{"compound": "clean Si(001)-2×1, calculated in a cell of four dimers", "system": "neutral Ge atom on Si's site, cell area 1.18 nm²", "method": "r2SCAN+rVV10", "Hirshfeld charge of the Ge atom (in the top atomic layer) [e]": -0.06, "Hirshfeld charge of the Ge atom (in the second atomic layer) [e]": -0.01, "Hirshfeld charge of the Ge atom (in the third atomic layer (between the dimer rows)) [e]": 0.00, "Hirshfeld charge of the Ge atom (in the third atomic layer (under a dimer row)) [e]": -0.01, "Hirshfeld charge of the Ge atom (in the fourth atomic layer (between the dimer rows)) [e]": -0.01, "Hirshfeld charge of the Ge atom (in the fourth atomic layer (under a dimer row)) [e]": -0.03}